amorphous 5:1:3 indium-gallium-zinc oxide, In atom (neighbours O at 2.06, 2.15, 2.18, 2.20 and 2.23 Å; nearest metal Zn at 2.95 Å; 3.83 Å from the defect) at interstitial H (charge +1; as a hydroxyl; nearest metals Zn at 2.3 Å, In at 2.6 Å, In at 2.7 Å, In at 2.8 Å and In at 2.9 Å) by LAK ΔSCF on r2SCAN geometries (remark: not checked against measurements; a learned potential made the glass; without the cell's charged background, about 0.2 eV higher per unit of positive charge) -> In 3d core-level shift (CLS) from the mean In binding energy in the pristine film -0.12 eV
underdense amorphous InGaZnO4 of density 5.24 g/cm³, In atom (neighbours O at 2.10, 2.10, 2.11 and 2.15 Å; H at 1.85 Å; nearest metal Zn at 3.25 Å; 1.85 Å from the defect) at interstitial H (charge -1; as H on metal; nearest metals In at 1.9 Å, In at 2.1 Å, Ga at 3.1 Å, Zn at 3.3 Å and Zn at 3.5 Å) by r2SCAN ΔSCF (remark: not checked against measurements; a learned potential made the glass; usually not the lowest form at this charge; without the cell's charged background, about 0.2 eV higher per unit of positive charge) -> In 3d core-level shift (CLS) from the mean In binding energy in the pristine film -0.43 eV
amorphous 10:1:1 indium-gallium-zinc oxide, In atom (with a share of the trapped electrons; neighbours O at 2.19, 2.23, 2.27, 2.34 and 2.53 Å; nearest metal In at 2.77 Å; 3.47 Å from the defect) at interstitial H (charge -1; as a hydroxyl; nearest metals In at 2.5 Å, In at 2.6 Å, In at 2.8 Å, In at 2.8 Å and Zn at 3.4 Å) by LAK ΔSCF on r2SCAN geometries (remark: not checked against measurements; a learned potential made the glass; it may ionize in a larger cell; metals trap two of the electrons, and in HSE06 such forms are almost never as stable as charge +1; without the cell's charged background, about 0.2 eV higher per unit of positive charge) -> In 3d core-level shift (CLS) from the mean In binding energy in the pristine film -0.40 eV
amorphous In-Ga-Zn oxide (In:Ga:Zn = 1:3:2), In atom (with a share of the trapped electrons; neighbours O at 2.07, 2.11, 2.14 and 2.50 Å; nearest metal Ga at 2.78 Å; 1.57 Å from the defect) at an O vacancy (charge 0; the missing O was bonded to 2 In and 1 Ga; nearest metals In at 1.6 Å, Ga at 1.9 Å, In at 2.0 Å, Ga at 3.2 Å and Ga at 3.2 Å) by LAK ΔSCF on r2SCAN geometries (remark: not checked against measurements; a learned potential made the glass) -> In 3d core-level shift (CLS) from the mean In binding energy in the pristine film -0.19 eV
In-Ga-O in the amorphous phase (In:Ga at. ratio 1:1), In atom (with a share of the trapped electrons; neighbours O at 2.15 and 2.26 Å; nearest metal Ga at 2.87 Å; 3.63 Å from the defect) at an O vacancy holding one H (charge -1; as H on metal; the missing O was bonded to 3 In; nearest metals In at 1.6 Å, In at 2.1 Å, Ga at 3.1 Å, In at 3.5 Å and In at 3.6 Å) by HSE06 ΔSCF on r2SCAN geometries (remark: not checked against measurements; a learned potential made the glass; it may ionize in a larger cell; metals trap two of the electrons, and in HSE06 such forms are almost never as stable as charge +1; without the cell's charged background, about 0.2 eV higher per unit of positive charge) -> In 3d core-level shift (CLS) from the mean In binding energy in the pristine film -0.90 eV
amorphous 3:1:1 indium-gallium-zinc oxide, In atom (with a share of the trapped electrons; neighbours O at 2.15, 2.16, 2.20, 2.22 and 2.35 Å; nearest metal Ga at 2.96 Å; 1.93 Å from the defect) at an O vacancy (charge 0; the missing O was bonded to 2 In and 1 Ga; nearest metals Ga at 1.6 Å, In at 1.9 Å, In at 2.6 Å, In at 3.5 Å and In at 3.7 Å) by r2SCAN ΔSCF (remark: not checked against measurements; a learned potential made the glass; it may ionize in a larger cell) -> In 3d core-level shift (CLS) from the mean In binding energy in the pristine film -0.63 eV
amorphous 4:1:1 indium-gallium-zinc oxide, In atom (neighbours O at 2.13, 2.13, 2.14 and 2.14 Å; H at 1.83 Å; nearest metal Zn at 3.16 Å; 1.83 Å from the defect) at interstitial H (charge -1; as H on metal; nearest metals In at 1.8 Å, Zn at 2.1 Å, In at 2.6 Å, Zn at 2.8 Å and In at 3.0 Å) by r2SCAN ΔSCF (remark: not checked against measurements; a learned potential made the glass; usually not the lowest form at this charge; without the cell's charged background, about 0.2 eV higher per unit of positive charge) -> In 3d core-level shift (CLS) from the mean In binding energy in the pristine film -0.06 eV
amorphous In-Ga-Zn oxide (In:Ga:Zn = 2:1:1), In atom (neighbours O at 2.09, 2.10, 2.12, 2.15, 2.25 and 2.53 Å; nearest metal Ga at 3.08 Å), defect-free, quenched sample 2 by LAK ΔSCF on r2SCAN geometries (remark: not checked against measurements; a learned potential made the glass) -> In 3d core-level shift (CLS) from the mean In binding energy in the pristine film 0.05 eV
amorphous 3:1:2 indium-gallium-zinc oxide, In atom (with a share of the trapped electrons; neighbours O at 2.12, 2.16, 2.25, 2.25 and 2.26 Å; nearest metal In at 2.82 Å; 2.38 Å from the defect) at an O vacancy holding one H (charge -1; as H on metal; the missing O was bonded to 3 In and 1 Zn; nearest metals Zn at 1.7 Å, In at 2.1 Å, In at 2.4 Å, In at 2.5 Å and In at 3.5 Å) by r2SCAN ΔSCF (remark: not checked against measurements; a learned potential made the glass; it may ionize in a larger cell; metals trap two of the electrons, and in HSE06 such forms are almost never as stable as charge +1; without the cell's charged background, about 0.2 eV higher per unit of positive charge) -> In 3d core-level shift (CLS) from the mean In binding energy in the pristine film -0.68 eV
amorphous In-Ga-Zn oxide (In:Ga:Zn = 4:2:3), In atom (with a share of the trapped electrons; neighbours O at 2.11, 2.18, 2.21 and 2.38 Å; nearest metal Ga at 2.76 Å; 3.03 Å from the defect) at interstitial H (charge -1; as a hydroxyl; nearest metals Zn at 2.7 Å, Ga at 2.7 Å, Zn at 2.7 Å, In at 2.8 Å and In at 3.0 Å) by LAK ΔSCF on r2SCAN geometries (remark: not checked against measurements; a learned potential made the glass; metals trap two of the electrons, and in HSE06 such forms are almost never as stable as charge +1; includes a lasting rearrangement of the glass; without the cell's charged background, about 0.2 eV higher per unit of positive charge) -> In 3d core-level shift (CLS) from the mean In binding energy in the pristine film -0.13 eV
a-In2O3, In atom (with a share of the trapped electrons; neighbours O at 2.07, 2.13, 2.14 and 2.40 Å; nearest metal In at 2.85 Å; 2.9 Å from the defect) at interstitial H (charge -1; as a hydroxyl; nearest metals In at 2.7 Å, In at 2.8 Å, In at 2.9 Å, In at 3.0 Å and In at 3.1 Å) by r2SCAN ΔSCF (remark: not checked against measurements; a learned potential made the glass; it may ionize in a larger cell; metals trap two of the electrons, and in HSE06 such forms are almost never as stable as charge +1; without the cell's charged background, about 0.2 eV higher per unit of positive charge) -> In 3d core-level shift (CLS) from the mean In binding energy in the pristine film -0.27 eV
amorphous 2:2:1 indium-gallium-zinc oxide, In atom (with a share of the trapped electrons; neighbours O at 2.21, 2.24, 2.30, 2.47 and 2.63 Å; nearest metal Zn at 2.73 Å; 3.31 Å from the defect) at interstitial H (charge -1; as a hydroxyl; nearest metals Ga at 2.3 Å, Ga at 2.8 Å, In at 2.9 Å, Zn at 2.9 Å and In at 3.3 Å) by LAK ΔSCF on r2SCAN geometries (remark: not checked against measurements; a learned potential made the glass; metals trap two of the electrons, and in HSE06 such forms are almost never as stable as charge +1; includes a lasting rearrangement of the glass; without the cell's charged background, about 0.2 eV higher per unit of positive charge) -> In 3d core-level shift (CLS) from the mean In binding energy in the pristine film -0.65 eV
amorphous In-Ga-Zn oxide (In:Ga:Zn = 1:1:4), In atom (neighbours O at 2.11, 2.14, 2.20 and 2.28 Å; H at 1.80 Å; nearest metal Zn at 3.19 Å; 1.76 Å from the defect) at an O vacancy holding one H (charge +1; as H on metal; the missing O was bonded to 1 In, 1 Ga and 1 Zn; nearest metals In at 1.8 Å, Zn at 2.5 Å, Ga at 2.6 Å, In at 3.2 Å and Zn at 3.4 Å) by r2SCAN ΔSCF (remark: not checked against measurements; a learned potential made the glass; without the cell's charged background, about 0.2 eV higher per unit of positive charge) -> In 3d core-level shift (CLS) from the mean In binding energy in the pristine film 0.17 eV
In-Zn-O in the amorphous phase (In:Zn at. ratio 2:1), In atom (with a share of the trapped electrons; neighbours O at 2.19, 2.20, 2.30, 2.32 and 2.32 Å; nearest metal In at 3.04 Å; 2.42 Å from the defect) at interstitial H (charge -1; as a hydroxyl; nearest metals In at 2.3 Å, Zn at 2.3 Å, In at 2.4 Å, In at 2.5 Å and In at 2.9 Å) by r2SCAN ΔSCF (remark: not checked against measurements; a learned potential made the glass; it may ionize in a larger cell; metals trap two of the electrons, and in HSE06 such forms are almost never as stable as charge +1; includes a lasting rearrangement of the glass; without the cell's charged background, about 0.2 eV higher per unit of positive charge) -> In 3d core-level shift (CLS) from the mean In binding energy in the pristine film -0.32 eV
amorphous 1:3:6 indium-gallium-zinc oxide, In atom (with a share of the trapped electrons; neighbours O at 2.09, 2.13, 2.31 and 2.32 Å; nearest metal Zn at 2.60 Å; 4.65 Å from the defect) at interstitial H (charge -1; as a hydroxyl; nearest metals Zn at 2.4 Å, Zn at 2.5 Å, Zn at 2.6 Å, Ga at 2.6 Å and Zn at 3.0 Å) by r2SCAN ΔSCF (remark: not checked against measurements; a learned potential made the glass; metals trap two of the electrons, and in HSE06 such forms are almost never as stable as charge +1; includes a lasting rearrangement of the glass; without the cell's charged background, about 0.2 eV higher per unit of positive charge) -> In 3d core-level shift (CLS) from the mean In binding energy in the pristine film -0.67 eV
amorphous 3:2:1 indium-gallium-zinc oxide, In atom (with a share of the trapped electrons; neighbours O at 2.10, 2.27, 2.30, 2.39 and 2.47 Å; nearest metal In at 2.89 Å; 2.82 Å from the defect) at interstitial H (charge -1; as a hydroxyl; nearest metals Ga at 2.3 Å, Zn at 2.5 Å, Ga at 2.6 Å, In at 2.8 Å and In at 2.8 Å) by LAK ΔSCF on r2SCAN geometries (remark: not checked against measurements; a learned potential made the glass; metals trap two of the electrons, and in HSE06 such forms are almost never as stable as charge +1; includes a lasting rearrangement of the glass; without the cell's charged background, about 0.2 eV higher per unit of positive charge) -> In 3d core-level shift (CLS) from the mean In binding energy in the pristine film -0.15 eV
In-Ga-O in the amorphous phase (In:Ga at. ratio 2:1), In atom (neighbours O at 2.10, 2.14, 2.17, 2.19, 2.22 and 2.46 Å; nearest metal In at 3.15 Å; 2.83 Å from the defect) at interstitial H (charge +1; as a hydroxyl; nearest metals Ga at 2.5 Å, Ga at 2.6 Å, In at 2.7 Å, In at 2.8 Å and In at 2.9 Å) by HSE06 ΔSCF on r2SCAN geometries (remark: not checked against measurements; a learned potential made the glass; without the cell's charged background, about 0.2 eV higher per unit of positive charge) -> In 3d core-level shift (CLS) from the mean In binding energy in the pristine film 0.37 eV
amorphous 2:1:2 indium-gallium-zinc oxide, In atom (neighbours O at 2.10, 2.18, 2.26 and 2.28 Å; H at 1.73 Å; nearest metal Zn at 3.05 Å; 1.73 Å from the defect) at an O vacancy holding two H (charge 0; as two H on metals; the missing O was bonded to 1 In, 1 Ga and 2 Zn; nearest metals Zn at 2.0 Å, Zn at 2.0 Å, Ga at 2.5 Å, In at 2.8 Å and Zn at 3.1 Å) by r2SCAN ΔSCF (remark: not checked against measurements; a learned potential made the glass; includes a lasting rearrangement of the glass) -> In 3d core-level shift (CLS) from the mean In binding energy in the pristine film -0.06 eV
amorphous Al2O3 on amorphous InGaZnO4, In atom (bonded to 4 O at 2.08 to 2.29 Å and 1 In at 3.00 Å; 2.0 Å from the defect's centre; 6.0 Å into the amorphous InGaZnO4 from the interface) at an O vacancy (charge 0; 6.4 Å into the amorphous InGaZnO4 from the interface) in a stack by r2SCAN ΔSCF on HSE06 geometries (remark: atoms' shifts narrowly missed their lab check; one small model of the interface) -> In 3d CLS vs. the same atom with the defect absent -0.34 eV
amorphous 1:1:2 indium-gallium-zinc oxide, In atom (with a share of the trapped electrons; neighbours O at 2.10, 2.15 and 2.23 Å; nearest metal Zn at 2.78 Å; 1.76 Å from the defect) at an O vacancy (charge 0; the missing O was bonded to 1 In and 2 Zn; nearest metals In at 1.8 Å, Zn at 1.8 Å, Zn at 2.2 Å, Zn at 2.8 Å and In at 3.4 Å) by r2SCAN ΔSCF (remark: not checked against measurements; a learned potential made the glass) -> In 3d core-level shift (CLS) from the mean In binding energy in the pristine film -0.44 eV
In-Zn-O in the amorphous phase (In:Zn at. ratio 5:1), In atom (with a share of the trapped electrons; neighbours O at 2.16, 2.22, 2.26, 2.26 and 2.34 Å; nearest metal Zn at 3.12 Å; 5.85 Å from the defect) at interstitial H (charge -1; as a hydroxyl; nearest metals In at 2.6 Å, In at 2.7 Å, In at 2.8 Å, In at 2.9 Å and In at 2.9 Å) by LAK ΔSCF on r2SCAN geometries (remark: not checked against measurements; a learned potential made the glass; it may ionize in a larger cell; metals trap two of the electrons, and in HSE06 such forms are almost never as stable as charge +1; includes a lasting rearrangement of the glass; without the cell's charged background, about 0.2 eV higher per unit of positive charge) -> In 3d core-level shift (CLS) from the mean In binding energy in the pristine film -0.58 eV
amorphous In-Ga oxide (In:Ga = 3:1), In atom (neighbours O at 2.15, 2.18, 2.23, 2.24, 2.27 and 2.36 Å; nearest metal Ga at 3.22 Å; 2.99 Å from the defect) at interstitial H (charge +1; as a hydroxyl; nearest metals In at 2.6 Å, In at 2.7 Å, In at 2.8 Å, In at 2.9 Å and In at 3.0 Å) by r2SCAN ΔSCF (remark: not checked against measurements; a learned potential made the glass; includes a lasting rearrangement of the glass; without the cell's charged background, about 0.2 eV higher per unit of positive charge) -> In 3d core-level shift (CLS) from the mean In binding energy in the pristine film 0.54 eV
amorphous In-Ga-Zn oxide (In:Ga:Zn = 5:1:6), In atom (with a share of the trapped electrons; neighbours O at 2.15, 2.17, 2.18, 2.22 and 2.29 Å; nearest metal In at 2.94 Å; 1.89 Å from the defect) at an O vacancy holding one H (charge -1; as H on metal; the missing O was bonded to 2 In and 2 Zn; nearest metals In at 1.6 Å, In at 1.9 Å, In at 2.5 Å, Zn at 2.5 Å and Zn at 2.8 Å) by LAK ΔSCF on r2SCAN geometries (remark: not checked against measurements; a learned potential made the glass; it may ionize in a larger cell; metals trap two of the electrons, and in HSE06 such forms are almost never as stable as charge +1; includes a lasting rearrangement of the glass; without the cell's charged background, about 0.2 eV higher per unit of positive charge) -> In 3d core-level shift (CLS) from the mean In binding energy in the pristine film -0.57 eV
In-Zn-O in the amorphous phase (In:Zn at. ratio 1:5), In atom (with a share of the trapped electrons; neighbours O at 2.10, 2.14, 2.17 and 2.18 Å; nearest metal Zn at 2.79 Å; 4.47 Å from the defect) at interstitial H (charge -1; as a hydroxyl; nearest metals Zn at 2.3 Å, Zn at 2.3 Å, In at 2.5 Å, Zn at 2.6 Å and Zn at 2.6 Å) by LAK ΔSCF on r2SCAN geometries (remark: not checked against measurements; a learned potential made the glass; it may ionize in a larger cell; metals trap two of the electrons, and in HSE06 such forms are almost never as stable as charge +1; includes a lasting rearrangement of the glass; without the cell's charged background, about 0.2 eV higher per unit of positive charge) -> In 3d core-level shift (CLS) from the mean In binding energy in the pristine film -0.86 eV
amorphous HfO2 on amorphous In3GaZn2O8, In atom (bonded to 6 O at 2.12 to 2.27 Å; 6.6 Å into the amorphous In3GaZn2O8 from the interface) in a stack by HSE06 ΔSCF (remark: atoms' shifts narrowly missed their lab check; one small model of the interface) -> In 3d binding energy shift relative to the average inside the amorphous In3GaZn2O8 -0.42 eV
amorphous In2O3 with an amorphous HfO2 overlayer, In atom (bonded to 6 O at 2.11 to 2.26 Å; 0.3 Å into the amorphous HfO2 from the interface) in a stack by r2SCAN ΔSCF on HSE06 geometries (remark: atoms' shifts narrowly missed their lab check; one small model of the interface; includes this model's interface dipole) -> In 3d binding energy shift relative to the average inside the amorphous In2O3 0.15 eV
In-Zn-O in the amorphous phase (In:Zn at. ratio 1:3), In atom (with a share of the trapped electrons; neighbours O at 2.14, 2.17, 2.19 and 2.36 Å; nearest metal Zn at 2.94 Å; 1.86 Å from the defect) at an O vacancy (charge 0; the missing O was bonded to 1 In and 3 Zn; nearest metals Zn at 1.6 Å, Zn at 1.8 Å, In at 1.9 Å, Zn at 3.1 Å and Zn at 3.2 Å) by r2SCAN ΔSCF (remark: not checked against measurements; a learned potential made the glass; it may ionize in a larger cell) -> In 3d core-level shift (CLS) from the mean In binding energy in the pristine film -0.50 eV